hexagonal N6 Ta5 [P6_3/mcm], hydrogen trapped by the tantalum vacancy, energetically most favorable Ta site, H adjacent to 1 N; PBEsol on rescaled r²SCAN geometries (remark: not checked against measurements; the real crystal is probably full of vacancies, unlike this ideal one; a site further from the vacancy may bind it more); ZPE-uncorrected E_bind(H_i–vacancy) with attraction taken as positive: 0.51 eV; H–vacancy binding energy (relative to interstitial H, positive for attraction, with r2SCAN ZPE correction): 0.55 eV
TiTaN2 [I41/amd], H trapped at a vacancy of N, H next to 3 Ti and 3 Ta; r²SCAN+rVV10 on rescaled r²SCAN geometries (remark: not checked against measurements; the real crystal is probably full of vacancies, unlike this ideal one); ZPE-uncorrected E_bind(H_i–vacancy) with attraction taken as positive: 2.36 eV; H–vacancy binding energy (relative to interstitial H, positive for attraction, with r2SCAN ZPE correction): 2.46 eV